DFT results

Q: What does optB86b-vdW give for tetragonal Mn₄CN (space group I4̄m2, tetragonal)?
A: The density is 6.68 g/cm³, the energy above competing phases is 141 meV/atom and the states at Fermi level is 0.63 per eV per atom.

Q: What does DFT-r2SCAN give for AlRuO3 (space group Pc)?
A: The density is 6.08 g/cm³, the energy above competing phases is 78 meV/atom, the cohesive energy is 5.80 eV/atom and the states at Fermi level is 0.21 per eV per atom.

Q: What does DFT-PBEsol give for FeSi-type CrGe?
A: The density is 7.97 g/cm³, the energy above competing phases is 65 meV/atom and the states at Fermi level is 0.97 per eV per atom.

Task: estimate the DFT-HSE06 result for rhombohedral Mo₂O₃ (space group R3̄c, rhombohedral).
Answer: density 7.78 g/cm³

Task: estimate the DFT-r2SCAN result for monoclinic Ti₃Cu₄O₈ (space group P2/m, monoclinic).
Answer: density 4.85 g/cm³, energy above competing phases 113 meV/atom and cohesive energy 5.58 eV/atom

Q: What does DFT-r2SCAN give for tetragonal Sc₂YNdO₆ (space group P4₂mc, tetragonal)?
A: The density is 5.49 g/cm³ and the energy above competing phases is 38 meV/atom.

Q: What does r2SCAN+U give for monoclinic ZrAlMnO₅ (space group Cc, monoclinic)?
A: The density is 4.87 g/cm³ and the energy above competing phases is 161 meV/atom.

Task: estimate the r2SCAN+U result for orthorhombic VCu₄O₄ (space group Cmcm, orthorhombic).
Answer: density 5.83 g/cm³ and energy above competing phases 54 meV/atom

Q: What does DFT-r2SCAN give for monoclinic Bi₂Cr₂Ca (space group P2₁/m, monoclinic)?
A: The density is 7.80 g/cm³, the energy above competing phases is 83 meV/atom, the cohesive energy is 3.02 eV/atom and the states at Fermi level is 0.21 per eV per atom.

Q: What does r2SCAN+rVV10 give for monoclinic PtO₇N₂ (space group P2₁, monoclinic)?
A: The density is 4.64 g/cm³, the energy above competing phases is 49 meV/atom and the cohesive energy is 3.86 eV/atom.

Task: estimate the r2SCAN+rVV10 result for monoclinic InScZnSe₄ (space group P2₁/m, monoclinic).
Answer: density 4.97 g/cm³, energy above competing phases 17 meV/atom and cohesive energy 3.94 eV/atom

Q: What does DFT-r2SCAN give for monoclinic CuFe₂Hf₅ (space group Cm, monoclinic)?
A: The density is 12.44 g/cm³, the energy above competing phases is 67 meV/atom, the cohesive energy is 5.72 eV/atom and the states at Fermi level is 0.63 per eV per atom.